First-principles data

cubic Pt in Fm-3m by DFT-PBEsol → c44 81.07 GPa [lab value: C44 76.5 GPa (fcc)]
CoZnTe2 in R3m, +3% uniaxial strain along [1-100] by DFT-PBEsol → average transverse strain -1.006 %
trigonal Cd3Be3S5Se in P3m1, +2% uniaxial strain along [0001], other dimensions held by HSE06@PBE → calculated Eg^dir 2.404 eV
monoclinic TaRuO4 in P21/c, +2.4% uniaxial strain along [001] by DFT-PBEsol → max. atomic spin moment ms 0.401 μB, E_strain 4.644 meV atom⁻¹, stress along the uniaxial loading direction (positive for tension) 6.353 GPa
3C-SiC in F-43m by revPBE → calculated band gap 1.42 eV [lab value: band gap 2.2 eV (3C, 298 K)]
rhombohedral ordered GaAs0.8Sb0.2 in R3m, +1.2% uniaxial strain along [0001] by DFT-PBEsol → lattice parameter c 50.48 Å, ρ_calc 5.323 g cm⁻³, mean nearest-neighbour distance 2.480 Å, shortest Sb–neighbor distance in the first coordination shell 2.565 Å, maximum distance from Sb to its first-shell neighbors 2.661 Å, average transverse strain -0.225 %
trigonal SnSi5C6 in P3m1 by r2SCAN+D3(BJ)-ATM → mean atomic volume 11.2 Å³/atom
rhombohedral Sc2O3 in R-3c, on the lattice of In2O3 by DFT-HSE06 → calculated Eg^dir 5.847 eV [lab value: unstrained Sc2O3 (Ia-3): band gap 6.0 eV (approximate)]
rhombohedral MnZnTe2 in R-3m, +0.8% uniaxial strain along [0001] by DFT-PBEsol → lattice constant a 3.879 Å, lattice parameter c 20.40 Å, ρ_calc 7.038 g cm⁻³, mean nearest-neighbour distance 2.783 Å, shortest Mn–neighbor distance in the first coordination shell 2.753 Å, maximum distance from Mn to its first-shell neighbors 2.753 Å
SnPd4Te5Se5 in P3m1, -1.5% uniaxial strain along [1-100] by r2SCAN+rVV10 → average transverse strain 0.686 %
InScNP in P3m1, +2.25% biaxial strain in the (0001) plane, other dimensions held by DFT-PBE (remark: without LO-TO splitting) → highest optical phonon frequency at Γ 448 cm⁻¹
monoclinic TaMoS4 in C2/m, +1.5% uniaxial strain along [010] by PBE+D3(BJ) → lattice constant a 24.44 Å, lattice parameter b 3.281 Å, lattice parameter c 5.584 Å, ρ_calc 6.169 g cm⁻³, mean nearest-neighbour distance 2.423 Å, shortest S–neighbor distance in the first coordination shell 2.412 Å